Calculated properties

CoGeSi (P21/m)
functional: DFT (PBEsol)
formation energy per atom: -0.29 eV atom⁻¹

RhPdNi2Ge2 (P4mm)
functional: r2SCAN+rVV10
formation energy per atom: -0.45 eV atom⁻¹

Sn4SSe7 (P3m1)
functional: r2SCAN+D3(BJ)
formation energy per atom: -0.46 eV atom⁻¹

La3P2S (Immm)
functional: MACE-MPA-0 (machine-learned potential)
formation energy per atom: -1.85 eV atom⁻¹

Cu2TlGaSe4 (I-4)
functional: r2SCAN meta-GGA
formation energy per atom: -0.43 eV atom⁻¹

NbIrSn (F-43m)
functional: HSE06 hybrid DFT
remark: doubtful: it includes the strain energy of another functional's geometry
formation energy per atom: -0.75 eV atom⁻¹

In4NP3 (P-4m2)
functional: SevenNet-l3i5+D3(BJ) (machine-learned potential)
formation energy per atom: -0.07 eV atom⁻¹

TiIr2 (Cmmm)
functional: vdW-DF-C09
remark: doubtful: it includes the strain energy of another functional's geometry
formation energy per atom: -0.81 eV atom⁻¹

AuCuGa2Te4 (I-42m)
functional: DFT (PBEsol)
formation energy per atom: -0.19 eV atom⁻¹

BaPbWO6 (P312)
functional: r2SCAN meta-GGA
formation energy per atom: -2.12 eV atom⁻¹

BaAuSeF (P4/nmm)
functional: DFT (PBEsol)
formation energy per atom: -1.92 eV atom⁻¹

Na3Sr3P2Sb (P-62m)
functional: SCAN
remark: doubtful: it includes the strain energy of another functional's geometry
formation energy per atom: -0.95 eV atom⁻¹